DFT results

## GaFe₈ [I4/mmm]
GGA-PBEsol results
volume: 11.1 Å³/atom

## Sc₂GeTe₄ [I4̄m2]
GGA-PBEsol results
shear modulus (Hill average): 31.00 GPa
Young's modulus (Hill average): 77.68 GPa
elastic constant C11: 136.7 GPa
elastic constant C12: 12.43 GPa
elastic constant C13: 12.63 GPa
elastic constant C33: 123.1 GPa

## AgPd₃La₂Ge₄ [P4̄m2], neutral Ge-on-Pd antisite (5-fold site), supercell of 30 atoms
r2SCAN+SOC results
density of states within about 0.4 eV of the Fermi level: 0.413 states/eV per atom

## Cr₂TiSr₃O₉ [P3m1], neutral O vacancy (next to 2 Cr), 45-atom supercell, elemental reference states
GGA-PBEsol results
formation energy: 3.37 eV

## Ni₂Si (dinickel silicide) [Fm3̄m], (111) facet, 9.1 Å thick film
vdW-DF3-opt1 results
work function: 4.86 eV
measured: Ni2Si (Pnma): work function 4.9 eV

## Zn₃CdBe₃S₇ [R3m], neutral S vacancy (site 6 of 7), supercell of 42 atoms
r2SCAN meta-GGA results
largest shift of a host atom: 0.498 Å

## BaSr3Ni2Bi2O12 [P-4m2]
r2SCAN meta-GGA results
density: 7.192 g/cm³
mean distance to the nearest neighbour: 2.113 Å
lattice constant a: 5.690 Å
lattice constant c: 8.040 Å
mean distance from Ba to its 12 nearest neighbours: 2.878 Å
mean distance from Sr to its 12 nearest neighbours: 2.836 Å

## Pt6PbAl [P4/mmm]
revTPSS results
density of states within about 0.4 eV of the Fermi level: 0.470 states/eV per atom

## NbTa₄VC₆ [P3m1]
MS0 results
density of states within about 0.4 eV of the Fermi level: 0.343 states/eV per atom

## Ca₃Al₂O₆ (tricalcium aluminate) [I4/mmm], (101) facet, 3.6 Å thick film
HSE06 hybrid DFT results
electron affinity: 1.89 eV

## K4IBrCl2F4 [Amm2]
AM05 results
remark: doubtful: it includes the strain energy of another functional's geometry
energy of mixing from K2BrClF2 and K2IClF2 in the I4mm structure: -1.210 meV/atom

## HfPd5In4 [P4/mmm]
HSE06 hybrid DFT results
density of states within about 0.2 eV of the Fermi level: 0.274 states/eV per atom

## ordered Mo₀.₂₅W₀.₇₅Au₂ [Imm2]
WC results
density of states within about 0.4 eV of the Fermi level: 0.772 states/eV per atom

## (001) AlNi₄ surface [Imma], 5.9 Å thick film
HSE06 hybrid DFT results
remark: doubtful: the cells may be in different spin or electronic states, so their differences needn't come from the stated change
magnetic moment: 0.60 μB/atom

## Ta8Ru [I4/mmm], (100) surface, 9.7 Å film
HISS results
remark: doubtful: it includes the strain energy of another functional's geometry
surface energy: 3.23 J/m2

## Ti3PtC2 [P63/mmc], N substituting for C, 1 in 16
r2SCAN+D3(BJ)+SOC results
remark: doubtful: it includes the strain energy of another functional's geometry
substitution energy: -2.11 eV

## Zr2TiV3N8 [Cm]
HSE06 hybrid DFT results
calculated band gap: 0.00 eV

## Ga₄Au₂Sc₃ [C2/m], substitutional Si on the Ga site (next to 1 Au and 2 Ga), sublattice concentration 1/16
GGA-PBEsol results
substitution energy: 0.07 eV

## TiPdGe [P31m]
r2SCAN+rVV10 results
density of states within about 0.4 eV of the Fermi level: 0.573 states/eV per atom

## ordered LaTe₀.₇₅S₀.₂₅ [R3̄m], substitutional Y on the La site (next to 6 Te), sublattice concentration 1/16
r2SCAN meta-GGA results
substitution energy: 0.56 eV

## (001) Pb₂RuNaO₆ surface [P2₁/c], 4.0 Å thick film
GGA-PBEsol results
largest spin moment on one atom: 0.433 μB

## PdRaO₃ [P6₃mc], substitutional Ag on the Pd site, sublattice concentration 1/6
HSE06 hybrid DFT results
remark: doubtful: the cell's symmetry or starting geometry may have kept it from a lower structure
calculated widest gap near the Fermi level: 1.215 eV
calculated gap between filled and empty levels: 0.994 eV

## SnCaSr [F4̄3m]
PET-OMAD-S (machine-learned potential) results
remark: without LO-TO splitting
highest zone-center phonon: 145 cm-1

## NiO₂ (nickel dioxide) [P6₃mc], two-dimensional crystal, 3-layer slab
optPBE-vdW results
electron affinity: 7.37 eV